trigonal TlMgYCl6 in P312, no. 149 was studied in vdW-DF2, where its enthalpy of formation equals -2.20 eV/atom. cubic HfPdNiGa in F-43m, no. 216 was studied in MACE-MPA-0 (machine-learned potential), where its enthalpy of formation equals -0.61 eV/atom. Within GGA-PBEsol, orthorhombic ordered SrPdSb0.75As0.25 in Imm2, no. 44 is found to have an enthalpy of formation of -0.90 eV/atom. rhombohedral K2InBiI6 in R-3, no. 148 was studied in r²SCAN, where its enthalpy of formation equals -1.13 eV/atom. Within MS2, La2PdCu3 in Pmm2 (remark: doubtful: it includes the strain energy of another functional's geometry) is found to have an enthalpy of formation of -0.32 eV/atom. Within SevenNet-0 (machine-learned potential), orthorhombic Ti2Sn in Cmmm, no. 65 is found to have an enthalpy of formation of -0.38 eV/atom. Within GGA-PBEsol, cubic LaYPd2 in Fm-3m, no. 225 is found to have an enthalpy of formation of -0.75 eV/atom. hexagonal Zr3O in P6_322, no. 182 was studied in SevenNet-0 (machine-learned potential), where its enthalpy of formation equals -1.38 eV/atom. trigonal YCuSSe in P3m1, no. 156 was studied in MS1, where its enthalpy of formation equals -1.38 eV/atom. tetragonal AgHg2GaTe4 in I-42m, no. 121 was studied in r²SCAN+D3(BJ)-ATM+SOC, where its enthalpy of formation equals -0.26 eV/atom. monoclinic InB3As2SbP in Pm, no. 6 was studied in LDA, where its enthalpy of formation equals 0.30 eV/atom. orthorhombic Rb2AsPSe6 in Imm2, no. 44 was studied in HSE06, where its enthalpy of formation equals -0.55 eV/atom. Mg3Mn2HgS6 in P3m1 was studied in r²SCAN+rVV10 (remark: not the ground state), where its enthalpy of formation equals -1.26 eV/atom. rhombohedral CaSnTe2 in R-3m, no. 166 was studied in LDA, where its enthalpy of formation equals -0.99 eV/atom. ZrTiNbN3 in P3m1 was studied in r²SCAN, where its enthalpy of formation equals -1.65 eV/atom. Within r²SCAN+rVV10, Ga2Al3Sb5 in Imm2 (remark: doubtful: it includes the strain energy of another functional's geometry) is found to have an enthalpy of formation of -0.21 eV/atom.